## CdS (cadmium sulphide) (P6₃mc), intrinsic I_1 fault on the (0001) plane, under 2% tensile biaxial strain in the plane
LDA on r2SCAN geometries results
remark: not checked against measurements
fault energy per unit area: 4.3 mJ/m²

## Mg (magnesium metal) (P6₃/mmc), intrinsic I_2 fault on the (0001) plane
LDA on r2SCAN geometries results
remark: not checked against measurements
fault energy per unit area: 37.1 mJ/m²

## ZnS (F-43m), coherent twin boundary on (111), a rotation twin, with 10×10²⁰ free holes per cm³
r2SCAN results
remark: not checked against measurements
fault energy per unit area: 6.8 mJ/m²

## GaN (gallium(III) nitride) (P6₃mc), intrinsic I_1 fault on the (0001) plane, under 3% compressive strain along the plane's normal, counting the work against that constant stress
r2SCAN results
remark: not checked against measurements
fault energy per unit area: 32.4 mJ/m²

## ZnO (P63mc), I1 stacking fault on (0001), with 2×10²⁰ free holes per cm³
PBEsol on r2SCAN geometries results
remark: not checked against measurements
fault energy per unit area: 26.7 mJ/m²

## the I2 stacking fault on (0001) in a random wurtzite Zn0.917Mg0.083O alloy, without segregation
r2SCAN results
remark: this method missed its lab check
stacking-fault energy γ_SF: 76.6 mJ/m²

## ZrC (Fm-3m), coherent twin boundary through the anions on (111)
LDA on r2SCAN geometries results
remark: not checked against measurements
fault energy per unit area: 2034 mJ/m²

## (111) intrinsic stacking fault in a zinc-blende GaAs₀.₇₅P₀.₂₅ random alloy, without segregation
PBEsol on r2SCAN geometries results
remark: the same calculation in r2SCAN missed its lab check
stacking-fault energy γ_SF: 43.5 mJ/m²

## RuAl (ruthenium aluminide) (Pm3̄m), antiphase boundary with (110) as its boundary plane, with a shift of 1/2[1-11], after sliding sideways from the ideal structure, under 3% tensile strain along the plane's normal, counting the work against that constant stress
RPBE on r2SCAN geometries results
remark: the same calculation in r2SCAN missed its lab check
fault energy per unit area: 361 mJ/m²

## GaP (P63mc), prismatic stacking fault on (11-20), with a shift of 1/2[1-101]
LDA on r2SCAN geometries results
remark: not checked against measurements
fault energy per unit area: 539 mJ/m²

## Ni₃Ga (Pm3̄m), (111) CSF, with a shift of 1/6[11-2], after sliding sideways from the ideal structure
r2SCAN results
remark: this method missed its lab check
fault energy per unit area: 166 mJ/m²

## InP (indium(III) phosphide) (F4̄3m), antiphase boundary with (110) as its boundary plane, after sliding sideways from the ideal structure, with 2×10²⁰ free holes per cm³
LDA on r2SCAN geometries results
remark: not checked against measurements
fault energy per unit area: 354 mJ/m²

## C (carbon) (Fd3̄m), coherent twin boundary with (111) as the twin plane
r2SCAN with an RPA correction results
remark: not checked against measurements
fault energy per unit area: 132 mJ/m²

## BN (boron nitride) (F4̄3m), coherent twin boundary with (111) as the twin plane, a rotation twin, under 3% tensile strain along the plane's normal, counting the work against that constant stress
PBEsol on r2SCAN geometries results
remark: not checked against measurements
fault energy per unit area: 30.1 mJ/m²

## Ru (ruthenium metal) (P6₃/mmc), intrinsic I_1 fault on the (0001) plane, under 3% compressive strain along the plane's normal, counting the work against that constant stress
r2SCAN results
remark: not checked against measurements
fault energy per unit area: 446 mJ/m²

## Al (Fm-3m), coherent twin boundary on (111), under 3% compressive strain along the plane's normal, counting the work against that constant stress
r2SCAN results
remark: not checked against measurements
fault energy per unit area: 75.4 mJ/m²